orthorhombic Ba2MgInZn2Ga4 (space group C222, No. 21), -1.5% (001) biaxial strain | r2SCAN+rVV10+SOC | volume 23 Å³/atom
monoclinic Ag3PdNi (space group P2/m, No. 10), at p = 4 GPa | EAM (force field) | volume 15 Å³/atom